Calculated properties

1. (130)-oriented orthorhombic Nb₄SiC₂ surface [#63]: r²SCAN molecular H₂O adsorption energy (DFT, r2SCAN) -0.76 eV